Simulation summary

At the DFT (PBEsol) level, a Ga-for-Ge substitution in monoclinic Na₂GeS₃ (P2₁/c) (12.5% Ga) (remark: doubtful: the moment doesn't fit the electron count, so bands are partly filled on this k-mesh) shows a calculated width of the largest electronic gap close to E_F of 2.392 eV and a calculated gap between the highest occupied and lowest unoccupied levels of 0.000 eV.

According to HSE06+D3(BJ), a neutral Ti antisite on the Pt site (site 4 of 4) in trigonal Pt₄TiSe₈Te₂ (P3m1) (45-atom cell) has a cell spin magnetic moment of 0.119 μB and a largest on-site spin moment of 0.046 μB.

According to hybrid DFT (HSE06), a neutral interstitial H atom in monoclinic Sc₈C₂O (C2/m) (33-atom cell, from the pure elements) (remark: doubtful: it includes the strain energy of another functional's geometry) has an E_form of -0.7 eV.

At the DFT (r2SCAN) level, a Se-for-Te substitution in rhombohedral BiLa₂Te (R3̄m) (1 in 7) shows an electronic density of states near the Fermi level (within about 0.4 eV) of 0.473 states/eV per atom.

According to MACE-MPA-0 (machine-learned potential), ZnGeO3 (Ibam) (remark: doubtful: it relaxed to a cell whose proportions differ from the given one's by over 8%) has an atomic volume of 15 Å³/atom.

According to hybrid DFT (HSE06), monoclinic Bi₂BaAs (C2/m) has a calculated band gap E_g of 0.0 eV.

At the r2SCAN-L level, an Au-for-Cu substitution (7-fold site) in hexagonal Al₂Cu₄HfSr (P6̄m2) (1 in 16) (remark: doubtful: it includes the strain energy of another functional's geometry) shows a substitution energy of -0.7 eV.

At the hybrid DFT (HSE06) level, the (010) surface of Rh3GeBi2 (Cmc21) (10.1 Å film) (remark: doubtful: the cell, or its vacuum, may be too small for this result) shows an electronic density of states near the Fermi level (within about 0.2 eV) of 0.383 states/eV per atom.

At the DFT (PBEsol) level, a (100) slab of orthorhombic Cu₂O (Cmcm) (11.0 Å film) shows an electron affinity (EA) of 4.6 eV. Measurements on Cu2O (cuprite, Pn-3m) find an electron affinity of 3.1 eV (300 K, approximate).

At the DFT (r2SCAN) level, a Mn-for-Co substitution in tetragonal Ga₃Ni₂Co (P4/mmm) (1 in 4) shows an electronic density of states near the Fermi level (within about 0.4 eV) of 0.430 states/eV per atom, a spin polarization near the Fermi level of -16.91 %, a cell spin magnetic moment of 6.986 μB and a largest on-site spin moment of 3.491 μB.

At the DFT (PBEsol) level, the (100) surface of Ba3Pd2Ga2 (Immm) (10.9 Å film) shows a specific surface energy of 0.7 J/m^2.

At the DFT (r2SCAN) level, a (110) slab of monoclinic Ba₄GeBr₄ (C2/m) (13.5 Å film) shows a calculated minimum vertical band gap of 0.900 eV.